Relaxed structures from a DFT study of interstitial H near the interface of HfO2 on In-terminated InP(001)

They can include metastable forms and reference structures, such as a clean host or a free molecule. Learned potentials proposed many of the starting structures, and made any amorphous part.

A periodic cell (H3Hf40In48O91P40, charge -1), relaxed in r2SCAN:
222
Lattice="11.8136 0 0 0 11.8136 0 -0.8021 0.7051 27.9106" pbc="T T T"
H 9.438 10.514 0.144
O 1.294 1.696 0.189
In 11.704 8.811 0.228
In 5.504 9.206 0.304
H 7.093 7.933 0.362
In 8.275 6.493 0.48
In 8.734 0.233 0.615
In 11.532 3.26 0.719
In 2.754 0.135 1.057
P 6.96 4.591 1.583
P 3.972 7.638 1.631
P 1.323 4.933 1.714
P 4.255 1.97 1.841
P 10.06 7.668 1.787
P 6.916 10.706 1.87
P 1.008 10.445 1.951
P 10.004 1.811 2.103
In 5.475 6.123 3.066
In 2.602 3.388 3.242
In 8.467 9.182 3.191
In 8.4 3.312 3.321
In 11.53 6.126 3.251
In 2.609 9.004 3.314
In 11.466 0.242 3.434
In 5.541 0.329 3.378
P 7.001 7.588 4.605
P 1.213 1.771 4.737
P 7.025 1.782 4.841
P 9.968 4.729 4.753
P 4.116 4.754 4.763
P 1.104 7.615 4.815
P 9.946 10.549 4.789
P 4.043 10.582 4.765
In 8.513 0.246 6.244
In 11.452 3.192 6.182
In 8.46 6.19 6.194
In 5.569 9.065 6.155
In 2.593 0.251 6.253
In 5.533 3.26 6.258
In 2.616 6.169 6.251
In 11.445 9.106 6.255
P 10.019 1.693 7.71
P 4.069 1.75 7.705
P 1.107 4.675 7.67
P 7.025 4.704 7.736
P 4.093 7.643 7.72
P 9.962 7.617 7.695
P 7.051 10.524 7.668
P 1.105 10.592 7.73
In 8.515 3.17 9.145
In 5.571 12.035 9.079
In 2.569 3.22 9.157
In 11.452 6.146 9.153
In 5.531 6.154 9.225
In 2.577 9.093 9.186
In 8.518 9.071 9.195
In 11.451 12.027 9.249
P 7.048 1.64 10.594
P 9.998 4.639 10.602
P 4.104 10.598 10.573
P 1.126 1.757 10.662
P 3.982 4.702 10.689
P 1.088 7.615 10.668
P 7.058 7.593 10.683
P 10.037 10.456 10.723
In 5.493 3.112 11.976
In 2.647 12.075 12.036
In -0.296 3.291 12.138
In 8.54 6.054 12.122
In 5.556 9.13 12.052
In 8.496 11.931 12.086
In 2.478 6.166 12.239
In 11.443 8.943 12.327
P 9.982 1.702 13.429
P 6.961 4.538 13.441
P 1.294 10.561 13.519
P 4.132 1.664 13.608
P 4.074 7.734 13.553
P 6.999 10.523 13.614
P 9.964 7.35 13.748
P 0.922 4.799 13.791
In 11.34 11.889 14.707
In 8.288 2.911 14.835
In 2.794 3.447 14.753
In 5.595 6.152 14.794
In 8.384 8.906 15.002
In 2.942 9.399 15.107
In 5.722 12.134 15.128
O 10.17 10.202 15.172
O 3.975 5.07 15.584
In 11.022 6.001 15.776
O 7.24 1.481 15.922
O 9.493 4.31 15.857
O 7.082 7.183 15.866
O 4.46 10.604 16.047
H 2.096 8.928 16.523
O -0.383 7.93 16.714
O 2.515 3.072 16.803
O -0.169 11.803 16.76
Hf 10.725 9.848 17.046
O 0.979 5.639 17.123
O 8.628 9.024 17.153
Hf 3.164 5.109 17.442
O 5.074 1.138 17.554
O 7.016 3.6 17.674
Hf 8.947 4.065 17.762
O 3.015 7.115 17.831
O 6.83 11.22 17.777
O 9.123 2.021 17.897
O -0.039 2.799 17.933
O 10.277 5.739 17.885
Hf 7.205 7.382 17.858
Hf 4.85 10.841 17.982
Hf 7.123 1.498 18.14
Hf 3.41 1.999 18.228
Hf 0.993 7.533 18.218
O 4.421 3.826 18.33
O 5.474 6.281 18.315
O 5.843 8.785 18.275
O 0.597 9.527 18.341
O 9.767 11.108 18.318
Hf 10.942 1.057 18.387
O 2.949 11.768 18.425
Hf 0.094 4.529 18.778
O 7.861 5.582 18.907
Hf 8.117 10.157 19.033
O 2.067 4.828 19.197
Hf 6.008 4.54 19.423
Hf 4.265 7.64 19.413
O 8.515 7.953 19.391
O 3.99 9.746 19.532
O 9.947 4.131 19.57
O 0.476 11.877 19.612
Hf 1.884 10.409 19.681
O 6.305 2.555 19.818
O -0.199 6.821 19.856
O 2.156 8.15 19.94
O 7.738 12.242 19.883
Hf 9.537 6.3 19.995
O 3.11 2.448 20.144
O 10.405 1.447 20.489
O 4.18 5.611 20.464
O 6.816 9.784 20.625
O 9.507 10.096 20.606
O 5.014 12.066 20.628
O 0.331 4.023 20.756
Hf 2.334 4.267 21.159
O 0.558 9.857 21.326
Hf 10.973 11.43 21.252
Hf 6.77 1.37 21.392
Hf 10.246 3.246 21.438
O 6.515 4.965 21.445
O 4.869 7.979 21.369
Hf 4.991 10.187 21.44
O 2.852 11.048 21.502
O 9.322 5.188 21.697
Hf 1.01 7.762 21.716
Hf 3.386 1.219 21.754
O 8.245 2.704 22.004
Hf 8.223 9.862 22.133
O 1.992 2.638 22.296
O 1.845 5.946 22.338
Hf 5.033 6.096 22.304
O 5.019 2.039 22.517
O 8.221 7.946 22.513
O 6.726 11.375 22.594
O 0.458 12.207 22.604
O 9.695 11.171 22.838
O -0.46 7.698 22.924
O 3.938 4.487 23.008
O 2.315 8.723 22.974
Hf 7.882 4.579 23.146
O -0.577 3.283 23.162
Hf 1.65 10.646 23.284
O 4.646 10.15 23.423
O 2.737 0.728 23.77
O 6.535 6.022 23.822
Hf 0.787 2.012 23.905
O 4.042 6.769 24.082
O 6.553 3.259 24.309
O 9.106 5.907 24.265
O 8.052 9.812 24.277
O -0.031 9.968 24.314
Hf 4.601 2.947 24.399
Hf 2.252 5.628 24.394
O 8.984 3.388 24.525
Hf 8.076 7.693 24.5
Hf 6.269 10.867 24.619
O 10.894 0.834 24.742
O 2.27 3.538 24.666
O 0.237 5.857 24.727
O 6.011 8.413 24.774
Hf 3.764 8.759 24.796
Hf 9.905 10.762 24.817
O 5.234 0.878 24.941
Hf -0.102 7.98 24.908
Hf 10.48 4.615 25.127
O 2.494 10.327 25.133
O 7.964 12.035 25.227
O 1.98 7.568 25.27
O 9.814 8.537 25.391
Hf 7.826 2.148 25.588
O 0.008 3.101 25.693
Hf 5.51 6.484 25.666
Hf 3.433 12.031 25.834
O 4.924 4.572 25.906
O 1.482 1.12 26.018
O 4.882 10.385 26.112
O 3.733 2.343 26.417
O 7.362 6.75 26.376
Hf -0.615 1.193 26.641
O 4.176 7.667 26.623
Hf 1.857 3.228 26.656
O 2.197 5.193 26.693
O 10.635 11.059 26.769
O 9.402 1.992 26.92
O 10.089 4.96 26.976
O 0.235 8.207 27.059
O 6.736 2.308 27.29
In 2.038 7.158 27.498
In 5.099 3.491 27.793
O 3.255 11.546 27.799

A periodic cell (H3Hf40In48O91P40, charge +1), relaxed in r2SCAN:
222
Lattice="11.8136 0 0 0 11.8136 0 -0.8021 0.7051 27.9106" pbc="T T T"
O 1.336 1.596 0.233
In 9.126 5.57 0.168
In 5.263 9.169 0.21
In 11.698 8.957 0.271
H 9.639 10.519 0.26
In 8.723 0.166 0.641
In 11.453 3.094 0.629
In 2.763 0.108 1.137
P 7.147 4.518 1.497
P 3.949 7.518 1.613
P 10.036 7.52 1.585
P 1.224 4.799 1.653
P 6.897 10.506 1.714
P 4.308 1.932 1.816
P 1.054 10.394 2.022
P 9.985 1.723 2.144
In 5.606 6.072 2.985
In 8.456 9.002 3.082
In 2.633 3.334 3.206
In 11.499 6.114 3.204
In 5.595 0.197 3.293
In 2.644 8.896 3.348
In 8.4 3.23 3.366
In 11.468 0.174 3.474
P 7.023 7.516 4.592
P 1.236 1.731 4.703
P 4.176 4.712 4.668
P 9.989 4.68 4.724
P 9.918 10.417 4.702
P 4.077 10.517 4.726
P 7.022 1.658 4.803
P 1.106 7.518 4.792
In 5.59 9.008 6.145
In 2.621 0.201 6.219
In 11.477 3.148 6.166
In 5.534 3.178 6.206
In 2.659 6.088 6.213
In 8.486 6.12 6.191
In 11.442 9.034 6.221
In 8.532 11.953 6.208
P 1.139 4.621 7.644
P 10.031 1.624 7.654
P 4.08 1.697 7.679
P 7.028 4.627 7.688
P 4.106 7.584 7.685
P 9.974 7.56 7.68
P 1.114 10.536 7.67
P 7.066 10.46 7.657
In 8.533 3.11 9.108
In 2.587 3.169 9.147
In 11.478 6.095 9.133
In 5.589 11.99 9.06
In 5.551 6.095 9.194
In 2.586 9.047 9.15
In 8.537 9.016 9.191
In 11.473 11.977 9.21
P 4.107 10.558 10.543
P 7.061 1.602 10.57
P 1.13 1.712 10.639
P 10.011 4.589 10.571
P 1.102 7.576 10.643
P 3.997 4.664 10.668
P 7.068 7.538 10.662
P 10.057 10.42 10.698
In 5.514 3.084 11.957
In 5.563 9.088 12.019
In 2.659 12.042 12.016
In -0.28 3.257 12.124
In 8.558 6.006 12.105
In 8.524 11.906 12.058
In 2.494 6.136 12.22
In -0.352 8.91 12.304
P 9.986 1.683 13.427
P 6.975 4.507 13.439
P 4.082 7.715 13.541
P 1.303 10.531 13.504
P 4.137 1.65 13.589
P 7.021 10.486 13.573
P 9.97 7.326 13.737
P 0.934 4.776 13.779
In 11.354 11.865 14.686
In 8.303 2.891 14.846
In 2.815 3.442 14.751
In 5.604 6.133 14.771
In 8.392 8.884 14.991
In 2.956 9.39 15.093
In 5.754 12.111 15.057
O 10.173 10.187 15.172
O 3.984 5.076 15.608
In 11.02 6.001 15.771
O 7.212 1.481 15.943
O 9.486 4.314 15.885
O 7.07 7.169 15.88
O 4.469 10.632 16.027
H 2.135 8.951 16.538
O -0.393 7.934 16.737
O 2.516 3.091 16.811
O -0.186 11.814 16.754
Hf 10.714 9.855 17.044
O 0.954 5.647 17.139
O 8.61 9.044 17.152
Hf 3.146 5.116 17.444
O 5.063 1.152 17.637
O 6.989 3.606 17.709
Hf 8.922 4.081 17.779
O 6.82 11.227 17.805
O 9.114 2.038 17.9
O 10.261 5.757 17.928
O 2.987 7.129 17.862
Hf 7.164 7.395 17.858
O -0.018 2.811 17.951
Hf 4.834 10.852 17.961
Hf 7.108 1.507 18.151
Hf 3.381 2.009 18.247
Hf 0.975 7.545 18.237
O 5.796 8.796 18.264
O 9.763 11.121 18.33
Hf 10.935 1.077 18.364
O 4.39 3.846 18.376
O 5.444 6.298 18.373
O 0.592 9.538 18.355
O 2.929 11.775 18.434
Hf 0.072 4.539 18.789
O 7.832 5.597 18.924
Hf 8.12 10.162 19.017
O 2.037 4.878 19.22
Hf 5.985 4.55 19.449
Hf 4.231 7.669 19.432
O 8.487 7.976 19.382
O 9.929 4.131 19.592
O 3.986 9.778 19.555
O 0.46 11.897 19.615
Hf 1.872 10.423 19.686
O 6.315 2.573 19.866
O -0.233 6.869 19.908
O 7.742 12.256 19.918
Hf 9.497 6.325 19.991
O 2.133 8.176 19.993
O 3.066 2.465 20.163
O 10.415 1.514 20.492
O 4.141 5.616 20.535
O 6.816 9.809 20.627
O 9.543 10.097 20.613
O 5.009 12.106 20.707
O 0.316 4.06 20.787
Hf 2.318 4.33 21.171
Hf 10.961 11.496 21.232
Hf 6.783 1.386 21.407
O 4.827 8.012 21.401
O 0.55 9.897 21.367
Hf 10.256 3.3 21.463
O 6.485 4.993 21.49
Hf 4.987 10.203 21.461
O 2.837 11.055 21.528
O 9.292 5.201 21.698
Hf 0.873 7.747 21.704
Hf 3.401 1.256 21.766
O 8.251 2.725 22.06
Hf 8.239 9.903 22.099
O 2.011 2.707 22.339
Hf 5.017 6.15 22.34
O 1.834 5.991 22.384
O 8.204 7.966 22.423
O 5.014 2.123 22.539
O 6.688 11.328 22.633
O 0.429 12.295 22.625
O 9.587 11.406 22.756
O -0.567 7.719 22.953
O 3.942 4.573 23.143
Hf 7.86 4.583 23.145
O 1.967 8.652 23.248
O -0.576 3.47 23.262
Hf 1.616 10.715 23.255
O 4.547 10.132 23.434
O 2.737 0.75 23.751
O 6.545 6.098 23.841
Hf 0.794 2.116 23.911
O 9.09 5.909 24.215
O 4.071 6.877 24.153
O -0.162 10.104 24.247
O 8.232 9.808 24.27
Hf 4.627 2.988 24.419
O 6.572 3.285 24.376
Hf 8.058 7.697 24.381
Hf 2.311 5.662 24.461
O 9 3.447 24.59
Hf 6.287 10.819 24.613
O 10.808 1.054 24.727
O 2.221 3.594 24.715
O 6.107 8.558 24.736
Hf 9.891 11.037 24.718
O 0.28 5.966 24.78
Hf 0.191 8.143 24.806
O 5.233 0.861 24.914
Hf 3.744 8.832 24.908
Hf 10.492 4.718 25.083
O 2.393 10.37 25.15
O 7.953 12.05 25.253
O 9.908 8.244 25.427
O 2.083 7.557 25.518
Hf 7.859 2.178 25.624
Hf 5.552 6.57 25.72
Hf 3.419 12.081 25.768
O 1.424 1.233 25.884
O -0.054 3.286 25.897
O 4.956 4.66 25.967
O 4.816 10.431 26.072
O 7.418 6.874 26.34
H 10.002 7.89 26.322
O 3.746 2.363 26.383
Hf -0.585 1.243 26.653
Hf 1.876 3.251 26.714
O 2.236 5.194 26.745
O 4.403 7.882 26.695
O 10.668 11.121 26.683
O 9.441 2.066 26.996
O 0.118 8.274 27.017
O 9.817 5.108 27.052
O 6.759 2.28 27.303
In 1.726 7.037 27.682
O 3.144 11.556 27.731
In 5.136 3.498 27.806

A periodic cell (H3Hf40In48O91P40, charge +1), relaxed in r2SCAN:
222
Lattice="11.8136 0 0 0 11.8136 0 -0.8021 0.7051 27.9106" pbc="T T T"
O 1.316 1.63 0.211
In 9.151 5.571 0.164
In 11.614 8.856 0.248
H 9.588 10.486 0.308
In 5.288 9.591 0.425
In 8.819 0.232 0.607
In 11.542 3.138 0.709
In 2.663 0.203 1.212
P 7.136 4.515 1.481
P 9.992 7.503 1.639
P 4.036 7.631 1.554
P 1.294 4.87 1.686
P 4.295 1.956 1.868
P 6.994 10.703 1.869
P 1.006 10.377 1.995
P 10.037 1.764 2.165
In 5.634 6.11 2.975
In 8.471 9.033 3.141
In 11.521 6.141 3.23
In 2.652 3.387 3.256
In 2.658 8.961 3.324
In 5.579 0.309 3.409
In 8.413 3.265 3.357
In 11.488 0.174 3.49
P 7.025 7.541 4.615
P 1.248 1.752 4.716
P 10.004 4.703 4.734
P 4.206 4.772 4.685
P 9.935 10.448 4.741
P 1.145 7.563 4.786
P 4.08 10.549 4.755
P 7.061 1.737 4.864
In 2.626 0.234 6.247
In 8.547 0.172 6.243
In 5.555 3.245 6.243
In 11.485 3.167 6.179
In 2.672 6.128 6.229
In 8.507 6.147 6.205
In 5.592 9.033 6.168
In 11.474 9.062 6.236
P 1.151 4.648 7.646
P 4.098 1.735 7.687
P 10.048 1.651 7.678
P 7.05 4.676 7.722
P 4.114 7.612 7.709
P 9.997 7.588 7.686
P 7.073 10.485 7.671
P 1.128 10.565 7.695
In 8.544 3.133 9.127
In 11.491 6.115 9.143
In 5.596 12.016 9.072
In 2.595 3.196 9.156
In 5.559 6.128 9.221
In 8.55 9.038 9.198
In 2.594 9.072 9.173
In 11.482 11.999 9.234
P 7.072 1.621 10.581
P 1.145 1.734 10.648
P 10.023 4.611 10.58
P 4.118 10.581 10.555
P 4.005 4.684 10.679
P 1.109 7.596 10.655
P 7.081 7.567 10.676
P 10.064 10.438 10.71
In 5.519 3.097 11.964
In 5.571 9.111 12.035
In 2.665 12.057 12.027
In -0.275 3.272 12.13
In 8.565 6.024 12.111
In 8.526 11.917 12.072
In 2.499 6.152 12.23
In -0.349 8.925 12.318
P 9.997 1.692 13.428
P 6.981 4.521 13.439
P 4.088 7.727 13.545
P 1.307 10.546 13.512
P 4.148 1.657 13.592
P 7.022 10.505 13.59
P 9.976 7.336 13.74
P 0.938 4.788 13.78
In 2.814 3.441 14.74
In 11.355 11.874 14.698
In 8.306 2.897 14.837
In 5.604 6.138 14.777
In 8.392 8.889 14.992
In 2.955 9.393 15.099
In 5.748 12.121 15.084
O 10.175 10.193 15.171
O 3.981 5.074 15.595
In 11.023 5.998 15.766
O 7.23 1.484 15.935
O 9.498 4.311 15.876
O 7.079 7.171 15.874
O 4.467 10.625 16.032
H 2.126 8.944 16.537
O -0.393 7.929 16.728
O 2.509 3.076 16.796
O -0.182 11.809 16.762
Hf 10.713 9.848 17.043
O 0.958 5.638 17.132
O 8.616 9.034 17.153
Hf 3.135 5.108 17.43
O 5.064 1.148 17.595
O 6.999 3.602 17.692
Hf 8.934 4.073 17.771
O 6.822 11.226 17.79
O 9.116 2.029 17.909
O 10.268 5.75 17.919
O 2.993 7.113 17.85
Hf 7.181 7.39 17.855
O -0.032 2.799 17.953
Hf 4.839 10.85 17.965
Hf 7.113 1.499 18.142
Hf 3.39 2.006 18.227
Hf 0.975 7.539 18.23
O 4.397 3.84 18.342
O 5.813 8.794 18.26
O 9.757 11.113 18.324
Hf 10.934 1.06 18.377
O 5.461 6.296 18.359
O 0.585 9.532 18.351
O 2.93 11.774 18.43
Hf 0.077 4.531 18.784
O 7.848 5.59 18.907
Hf 8.112 10.157 19.02
O 2.042 4.837 19.206
Hf 5.998 4.536 19.41
Hf 4.243 7.661 19.414
O 8.497 7.965 19.391
O 3.986 9.765 19.542
O 9.93 4.128 19.588
O 0.456 11.881 19.625
Hf 1.871 10.419 19.674
O 6.301 2.558 19.84
O -0.211 6.849 19.89
O 7.734 12.244 19.908
Hf 9.523 6.319 19.981
O 2.142 8.17 19.961
O 3.08 2.465 20.148
O 10.401 1.474 20.51
O 4.125 5.607 20.5
O 6.793 9.799 20.62
O 9.506 10.102 20.611
O 5.003 12.085 20.657
O 0.313 4.043 20.781
Hf 2.313 4.288 21.16
Hf 10.954 11.451 21.25
Hf 6.764 1.371 21.394
Hf 10.255 3.27 21.447
O 6.483 4.975 21.449
O 4.843 7.987 21.385
O 0.552 9.876 21.363
Hf 4.973 10.199 21.445
O 2.841 11.057 21.506
Hf 3.375 1.235 21.74
O 9.3 5.202 21.702
Hf 0.976 7.767 21.722
O 8.246 2.72 22.033
Hf 8.201 9.889 22.112
O 1.978 2.662 22.315
Hf 4.995 6.102 22.287
O 1.832 5.961 22.381
O 5 2.059 22.523
O 8.21 7.968 22.496
O 6.676 11.359 22.626
O 0.435 12.253 22.617
O 9.648 11.232 22.826
O -0.474 7.703 22.958
O 2.267 8.71 23.043
O 3.939 4.508 23.081
Hf 7.881 4.574 23.108
O -0.615 3.401 23.246
Hf 1.631 10.671 23.261
O 4.591 10.136 23.446
O 2.744 0.74 23.753
O 6.54 6.036 23.79
Hf 0.75 2.059 23.897
O 4.042 6.787 24.149
O 6.549 3.229 24.304
O 9.097 5.93 24.27
O 8.047 9.834 24.256
O -0.065 10.034 24.294
Hf 4.599 2.945 24.381
Hf 2.222 5.664 24.432
Hf 8.093 7.744 24.471
O 8.955 3.432 24.581
Hf 6.236 10.824 24.641
O 10.803 0.923 24.731
O 2.174 3.589 24.677
O 0.2 5.913 24.82
O 6.009 8.465 24.821
Hf 3.732 8.786 24.807
Hf 9.869 10.807 24.792
Hf -0.08 8.065 24.915
O 5.213 0.837 24.955
Hf 10.436 4.666 25.141
O 2.44 10.344 25.132
O 7.939 12.003 25.288
O 1.999 7.589 25.395
O 9.811 8.561 25.368
Hf 7.809 2.129 25.587
Hf 5.596 6.384 25.575
Hf 3.374 12.065 25.769
O 1.407 1.206 25.877
O -0.085 3.224 25.856
O 4.989 4.538 25.939
O 4.782 10.362 26.177
O 7.371 6.796 26.348
O 3.706 2.356 26.374
Hf -0.626 1.194 26.62
Hf 1.849 3.243 26.661
O 2.221 5.194 26.715
O 4.234 7.533 26.688
O 10.651 11.073 26.736
O 9.394 2.011 26.962
O 9.818 5.054 27.106
O 0.116 8.202 27.082
O 6.741 2.254 27.29
H 4.674 7.922 27.453
In 1.789 7.062 27.631
In 5.112 3.437 27.816
O 3.069 11.703 27.767

A periodic cell (H3Hf40In48O91P40, net moment 1 μB), relaxed in r2SCAN:
222
Lattice="11.8136 0 0 0 11.8136 0 -0.8021 0.7051 27.9106" pbc="T T T"
In 9.161 5.575 0.147
In 5.192 9.063 0.115
H 8.172 9.262 0.113
O 1.313 1.591 0.233
In 11.689 8.857 0.29
In 8.944 0.262 0.631
In 11.575 3.146 0.748
H 10.146 10.733 0.949
P 7.369 10.026 1.026
In 2.785 0.106 1.12
P 7.154 4.544 1.49
P 1.373 4.832 1.673
P 10.129 7.401 1.651
P 3.94 7.517 1.663
P 4.327 1.933 1.8
P 1.093 10.373 2.001
P 10.025 1.843 2.221
In 5.633 6.083 2.983
In 8.561 8.933 3.036
In 5.743 0.226 3.215
In 2.685 3.324 3.233
In 11.624 6.063 3.242
In 11.497 0.164 3.42
In 8.403 3.33 3.401
In 2.68 8.949 3.375
P 7.051 7.552 4.578
P 1.257 1.72 4.702
P 4.212 4.73 4.689
P 9.92 10.438 4.669
P 4.166 10.56 4.7
P 7.057 1.726 4.828
P 10.038 4.718 4.767
P 1.152 7.553 4.819
In 5.624 9.039 6.142
In 2.672 0.211 6.199
In 8.554 0.172 6.193
In 11.508 3.143 6.171
In 5.564 3.216 6.236
In 2.694 6.111 6.226
In 8.519 6.169 6.197
In 11.452 9.067 6.206
P 1.164 4.636 7.646
P 10.057 1.631 7.663
P 4.105 1.715 7.686
P 7.065 4.67 7.705
P 4.144 7.61 7.691
P 10.001 7.601 7.694
P 7.098 10.489 7.659
P 1.143 10.556 7.659
In 8.558 3.128 9.106
In 2.608 3.185 9.149
In 11.501 6.113 9.131
In 2.604 9.063 9.144
In 5.612 12.006 9.064
In 5.577 6.123 9.206
In 8.557 9.048 9.201
In 11.502 11.987 9.21
P 4.123 10.573 10.544
P 7.082 1.622 10.574
P 1.149 1.728 10.641
P 10.029 4.61 10.572
P 1.121 7.595 10.647
P 4.018 4.683 10.669
P 7.087 7.569 10.674
P 10.079 10.444 10.71
In 5.529 3.099 11.959
In 5.572 9.107 12.032
In 2.673 12.055 12.018
In -0.265 3.273 12.123
In 8.569 6.023 12.106
In 8.538 11.925 12.07
In 2.508 6.147 12.222
In -0.34 8.924 12.312
P 9.998 1.706 13.433
P 6.981 4.529 13.44
P 4.092 7.725 13.549
P 1.308 10.553 13.508
P 4.151 1.661 13.587
P 7.028 10.506 13.583
P 9.979 7.338 13.739
P 0.943 4.792 13.776
In 2.817 3.445 14.742
In 11.357 11.884 14.699
In 8.308 2.913 14.848
In 5.604 6.137 14.795
In 8.393 8.891 14.994
In 2.95 9.395 15.094
In 5.754 12.123 15.076
O 10.174 10.202 15.166
O 3.973 5.08 15.604
In 10.995 6.012 15.789
O 7.215 1.505 15.932
O 9.482 4.331 15.893
O 7.081 7.173 15.884
O 4.458 10.639 16.02
H 2.124 8.96 16.536
O -0.411 7.946 16.729
O 2.488 3.085 16.796
O -0.197 11.835 16.763
Hf 10.699 9.872 17.046
O 0.927 5.649 17.14
O 8.604 9.053 17.15
Hf 3.102 5.114 17.434
O 5.04 1.17 17.597
O 6.973 3.638 17.692
Hf 8.903 4.104 17.793
O 2.972 7.121 17.846
O 6.798 11.252 17.772
O 9.092 2.062 17.911
O 10.234 5.775 17.933
Hf 7.17 7.406 17.87
O -0.051 2.828 17.973
Hf 4.817 10.87 17.954
Hf 7.085 1.533 18.141
Hf 3.367 2.022 18.238
Hf 0.954 7.552 18.235
O 5.803 8.815 18.257
O 0.566 9.548 18.346
O 9.729 11.146 18.302
Hf 10.909 1.089 18.382
O 4.367 3.862 18.355
O 5.448 6.317 18.36
O 2.908 11.789 18.419
Hf 0.046 4.559 18.813
O 7.819 5.61 18.952
Hf 8.089 10.19 19.008
O 2.017 4.869 19.222
Hf 5.958 4.569 19.45
Hf 4.226 7.669 19.417
O 8.483 7.989 19.394
O 3.962 9.778 19.526
O 9.903 4.154 19.61
O 0.431 11.901 19.616
Hf 1.848 10.44 19.676
O 6.282 2.593 19.839
O -0.236 6.861 19.894
O 7.705 12.276 19.886
Hf 9.488 6.34 20.028
O 2.123 8.184 19.952
O 3.052 2.479 20.155
O 10.377 1.498 20.512
O 4.135 5.618 20.509
O 6.784 9.817 20.611
O 9.49 10.137 20.59
O 4.981 12.114 20.651
O 0.287 4.062 20.802
Hf 2.296 4.304 21.177
O 0.521 9.893 21.348
Hf 10.936 11.479 21.255
Hf 6.745 1.399 21.397
O 4.836 7.999 21.376
Hf 4.957 10.222 21.412
Hf 10.221 3.291 21.477
O 6.468 4.986 21.491
O 2.809 11.089 21.49
O 9.276 5.208 21.735
Hf 0.959 7.783 21.716
Hf 3.356 1.257 21.758
O 8.22 2.728 22.057
Hf 8.2 9.884 22.098
O 1.952 2.677 22.326
Hf 4.994 6.134 22.333
O 1.805 5.979 22.372
O 4.984 2.093 22.526
O 8.22 7.955 22.467
O 6.706 11.402 22.594
O 0.421 12.27 22.617
O 9.648 11.221 22.83
O -0.492 7.699 22.945
O 2.273 8.747 22.985
O 3.892 4.529 23.072
Hf 7.834 4.591 23.171
O -0.642 3.385 23.273
Hf 1.601 10.681 23.258
O 4.597 10.182 23.386
O 2.733 0.759 23.76
Hf 0.743 2.056 23.929
O 6.506 6.061 23.853
O 4.013 6.797 24.139
O 8.031 9.822 24.228
O 6.517 3.278 24.329
O 9.071 5.913 24.305
O -0.082 10.003 24.291
Hf 4.57 2.996 24.396
Hf 2.203 5.661 24.424
Hf 8.041 7.724 24.454
O 8.92 3.401 24.622
Hf 6.242 10.859 24.589
O 2.164 3.574 24.697
O 5.992 8.465 24.746
Hf 3.703 8.812 24.749
O 10.841 0.887 24.756
O 0.164 5.884 24.812
Hf 9.859 10.775 24.801
O 5.263 0.909 24.944
Hf -0.131 8.027 24.916
O 2.419 10.366 25.111
Hf 10.416 4.628 25.159
O 1.949 7.589 25.305
O 7.942 11.977 25.311
O 9.773 8.548 25.368
Hf 7.734 2.106 25.594
Hf 5.487 6.568 25.711
Hf 3.414 12.073 25.768
O 1.426 1.192 25.933
O -0.094 3.195 25.878
O 4.939 4.639 25.949
O 4.783 10.408 26.003
O 3.712 2.367 26.374
O 7.344 6.872 26.378
Hf -0.625 1.155 26.654
Hf 1.842 3.24 26.693
O 2.206 5.208 26.689
O 4.184 7.83 26.663
O 10.603 11.036 26.747
O 9.362 1.934 26.96
O 9.815 5.019 27.12
O 0.166 8.214 27.072
O 6.752 2.294 27.325
In 1.914 7.126 27.543
O 3.175 11.532 27.732
In 5.127 3.504 27.797
